formula & symmetry & case & method & G0W0 hole density-of-states effective mass [m_e] \\
\hline
monoclinic In$_5$As$_3$Se$_3$ & Cm, monoclinic & start: r²SCAN, carriers: holes & G0W0@r2SCAN, with spin-orbit coupling where it matters, at 300 K & 0.48 \\
wolframite-type ScNbO$_4$ & - & - & G0W0@r2SCAN, with spin-orbit coupling where it matters, at 300 K & 7.96 \\
monoclinic TlLaO$_3$ & P2$_1$/m, monoclinic & - & G0W0@r2SCAN, with spin-orbit coupling where it matters, at 300 K & 6.57 \\
orthorhombic Bi$_2$TiO$_5$ & Cmc2$_1$, orthorhombic & - & G0W0@r2SCAN, with spin-orbit coupling where it matters, at 300 K & 2.01 \\
Sr2Ca2Sb2O & I4/mmm & start: r²SCAN, carriers: holes & G0W0@r2SCAN, with spin-orbit coupling where it matters, at 300 K & 0.51 \\
monoclinic NaGaP & C2/m, monoclinic & - & G0W0@r2SCAN, with spin-orbit coupling where it matters, at 300 K & 1.31 \\
orthorhombic LiSrAs & Pnma, orthorhombic & - & G0W0@r2SCAN, with spin-orbit coupling where it matters, at 300 K & 0.47 \\
Bi2WO6 & Aea2 & - & G0W0@r2SCAN, with spin-orbit coupling where it matters, at 300 K & 3.52 \\
Ca3Ga3NbSi2O14 & P321 & - & G0W0@r2SCAN, with spin-orbit coupling where it matters, at 300 K & 4.47 \\
orthorhombic Rb$_3$NaTe$_2$ & Pmn2$_1$, orthorhombic & start: r²SCAN, carriers: holes & G0W0@r2SCAN, with spin-orbit coupling where it matters, at 300 K & 3.77 \\
PX-phase PbTiO$_3$ & - & - & G0W0@r2SCAN, with spin-orbit coupling where it matters, at 300 K & 1.43 \\
tetragonal AgGaTe$_2$ & I-42d, tetragonal & - & G0W0@r2SCAN, with spin-orbit coupling where it matters, at 300 K & 0.34 \\